DFT results

r²SCAN gives orthorhombic WAs<sub>2</sub>(110) (space group Cmc2<sub>1</sub>) (film thickness 12.6 Å) a mean distance to the nearest neighbour of 2.448 Å, a distance between the film's outermost nuclei of 11.49 Å and a shortest distance between two atoms of 2.368 Å.

r²SCAN predicts that a neutral Ni vacancy (V<sub>Ni</sub>) (site 2 of 2) in hexagonal CoPtNi<sub>6</sub> (space group P-6m2) (24-atom host supercell) has a density of states within about 0.4 eV of the Fermi level of 1.230 states/eV per atom, a spin polarisation near the Fermi level of -74.26 %, a net spin moment of the cell of 20.11 μB and a largest spin moment on one atom of 2.141 μB.